r²SCAN gives Pd5Sc [P-62m, #189] an elastic stiffness C11 of 234 GPa, an elastic stiffness C12 of 143 GPa, an elastic stiffness C13 of 114 GPa, an elastic stiffness C33 of 281 GPa and an elastic stiffness C44 of 45.7 GPa.

r²SCAN gives EuO12P4Rb [P21/c, #14] an elastic stiffness C44 of 49.3 GPa, an elastic stiffness C55 of 32.8 GPa, an elastic stiffness C66 of 38.8 GPa, an elastic stiffness C15 of -6.5 GPa, an elastic stiffness C25 of -14.8 GPa and an elastic stiffness C35 of -11.2 GPa.

r²SCAN+rVV10 gives Cs2Hg3I8 [Cm, #8] an elastic stiffness C11 of 20.6 GPa, an elastic stiffness C12 of 8.2 GPa, an elastic stiffness C13 of 5.0 GPa, an elastic stiffness C22 of 19.0 GPa, an elastic stiffness C23 of 5.0 GPa and an elastic stiffness C33 of 15.9 GPa.

r²SCAN predicts that N3TaZn2 [Cmc21, #36] has an elastic stiffness C11 of 234 GPa, an elastic stiffness C12 of 108 GPa, an elastic stiffness C13 of 107 GPa, an elastic stiffness C22 of 244 GPa, an elastic stiffness C23 of 126 GPa and an elastic stiffness C33 of 253 GPa.